DFT results

Au1 La1 Pd1 Sn2 [P2_1/m, #11] was studied in PBEsol, where its elastic Debye temperature equals 195.3 K.
Al2 N6 Sc1 Y3 [C2/m, #12] was studied in PBEsol, where its elastic Debye temperature equals 653.2 K.
Fe2Ni3Al3 [Amm2] was studied in PET-OMat-S (machine-learned potential), where its elastic Debye temperature equals 461.0 K.
Fe2 Ta2 Ti1 V1 [C2/m, #12] was studied in PET-OMat-S (machine-learned potential), where its elastic Debye temperature equals 349.0 K.
Hf2ZrRu3Ge2Si [Amm2] was studied in MACE-MPA-0 (machine-learned potential), where its elastic Debye temperature equals 383.9 K.
In2 S4 Zn1 [P-42m, #111] was studied in PBEsol, where its elastic Debye temperature equals 266.2 K.
Ag3 Cu1 O12 V4 [Immm, #71] was studied in PET-MAD-S 1.6 (machine-learned potential), where its elastic Debye temperature equals 605.2 K.
Within PBEsol, I2 P1 Sb1 Sr4 [P2/m, #10] is found to have an elastic Debye temperature of 195.4 K.
Within PET-OMAD-S (machine-learned potential), BaSrNiSbO6 [F-43m] is found to have an elastic Debye temperature of 509.0 K.
Br3 I1 Pd1 Rb2 [Amm2, #38] was studied in PET-MAD-S 1.6+D3(BJ) (machine-learned potential), where its elastic Debye temperature equals 137.7 K.
Within PBEsol, La1 Lu3 O6 [Cm, #8] is found to have an elastic Debye temperature of 335.0 K.
Within PET-OMat-S (machine-learned potential), Ta5Mn [Cmmm] is found to have an elastic Debye temperature of 232.6 K.
Pb1 Pd2 Sc2 [P4/mbm, #127] was studied in PBEsol, where its elastic Debye temperature equals 258.1 K.
Al4 Co1 Cu2 [Cm, #8] was studied in PBEsol, where its elastic Debye temperature equals 392.8 K.
Within PBEsol, Au5 Ga1 Sc6 [Cmmm, #65] is found to have an elastic Debye temperature of 240.6 K.
La6 P5 S1 [C2/m, #12] was studied in PBEsol, where its elastic Debye temperature equals 330.1 K.